| Compound | Symmetry | Case | Functional | Result |
|---|---|---|---|---|
| CdSb₂O₆ | P3̄1m | - | HSE06 | theoretical direct gap Eg^dir 3.84 eV |
| GaBa₃N₃ | P6₃/m | temperature: 300 | Boltzmann equation in PET-MAD, on a structure that the potential relaxed and DFT didn't | average phonon thermal conductivity at 300 K from Boltzmann transport with an ML potential 2.14 W/(m K); phonon thermal conductivity in the direction of highest conductivity at 300 K from Boltzmann transport calculations with an ML potential 3.13 W/(m K); κL along the lowest-κ direction at 300 K (MLIP, BTE) 1.64 W/(m K); κph anisotropy ratio (max/min, 300 K, MLFF + BTE) 1.90; average isotopically pure lattice thermal conductivity at 300 K (BTE, machine-learning potential) 2.15 W/(m K); mean frequency-normalised phonon linewidth at 300 K from MLIP-based Boltzmann transport 3.5 % |
| Mg2Pd5Pb | P4/mmm | - | r2SCAN | formation energy -0.47 eV per atom |
| ordered Mg₀.₈Zn₀.₂O | I4/mmm | - | r2SCAN | mass density 4.29 g/cm^3; ΔE vs. competing phases 19 meV/atom; cohesive energy (E_coh) 4.94 eV per atom |
| Si₂N₂ICl | P2₁ | - | r²SCAN+rVV10 | formation energy -1.16 eV per atom |
| TiK₂Cl₆ | I4/m | - | r²SCAN+rVV10 | theoretical direct gap Eg^dir 2.43 eV |
| Ga₅PdCs₄ | I4mm | - | r²SCAN, from the optical spectrum | intraband plasma frequency 2.37 eV |
| HgICl | Cmcm | - | r²SCAN+D4 | mass density 5.65 g/cm^3 |
| Li3Ir | Fm-3m | - | r2SCAN | formation energy 0.07 eV per atom |
| Zr₅Ge₃B | P6₃/mcm | - | r²SCAN, at 300 K with vibrations | mean atomic volume at T = 300 K (r²SCAN, lattice vibrations included) 18.18 A^3/atom |
| perovskite HfCaS₃ | - | - | r²SCAN with independent particles and HSE06's gap, at 589 nm | birefringence Δn at 589 nm for a photon energy below the direct gap 0.099; refractive index n at 589 nm (below the direct band gap) 3.00 |
| β-tin-type InSb | I4̄m2 | - | PBEsol with the coupling to phonons | Sommerfeld constant γ 3.79 mJ/(mol K²) |
| Cd₃LaRbSe₅ | P3m1 | - | r²SCAN+rVV10 | electron band mass 0.20 m0 |
| NaCuThTeS2 | Cmcm | - | r²SCAN, of the electrons alone, at long wavelengths | optical birefringence 0.575 |
| Hg₃Zr₅N | P6₃/mcm | - | a learned potential, quasi-harmonic to first order, on a structure that the potential relaxed and DFT didn't | αL (directional avg., 300 K, ML potential) 9.8 10⁻⁶/K; Grüneisen γ (300 K, ML potential) 1.87; thermal pressure coefficient at 300 K from a machine-learning potential 3.79 MPa/K; linear thermal expansion coefficient along the a axis at 300 K from a machine-learning potential 5.7 10⁻⁶/K; MLIP-predicted axial thermal expansion coefficient αb at 300 K 5.7 10⁻⁶/K; MLIP-predicted c-axis CTE at 300 K 18.0 10⁻⁶/K |
| PbRb₂GeBr₆ | Pc | - | r2SCAN | mass density 4.25 g/cm^3; ΔE vs. competing phases 18 meV/atom; cohesive energy (E_coh) 2.93 eV per atom |